First-principles data

Within DFT-r2SCAN, orthorhombic Mg3SeS2 (Cmcm, No. 63) is found to have an E_f of -1.58 eV/atom. CuPtAgAl (F-43m) was studied in DFT-HSE06, where its E_f equals -0.38 eV/atom. Within PET-OMat-S (machine-learned potential), tetragonal ordered Sr0.25Ca0.75S (P4/mmm, No. 123) is found to have an E_f of -2.14 eV/atom. Within DFT-r2SCAN, tetragonal Si2CGe (I-42d, No. 122) is found to have an E_f of 0.10 eV/atom. hexagonal lutetium silver oxide LuAgO2 (P63/mmc, No. 194) was studied in r²SCAN+D3(BJ), where its E_f equals -2.49 eV/atom. monoclinic Ca-Tl-Al compound Ca2Tl3Al (Cm, No. 8) was studied in DFT-HSE06, where its E_f equals -0.28 eV/atom. Within rVV10, monoclinic ordered MoS0.5Se1.5 (C2/m, No. 12) is found to have an E_f of -0.45 eV/atom. cubic Mn-Ir compound Mn3Ir (Pm-3m, No. 221) was studied in DFT-r2SCAN, where its E_f equals -0.08 eV/atom. Within PET-OMAD-S (machine-learned potential), B2NP (P3m1) is found to have an E_f of -0.35 eV/atom. WTiC2 (Amm2) was studied in MS-PBEl (remark: doubtful: it includes the strain energy of another functional's geometry), where its E_f equals -0.12 eV/atom. In7N3Sb4 (R3) was studied in PET-OMat-S (machine-learned potential), where its E_f equals 0.12 eV/atom. Within r²SCAN+SOC, ZrMo2N3 (P-6m2) is found to have an E_f of -0.75 eV/atom.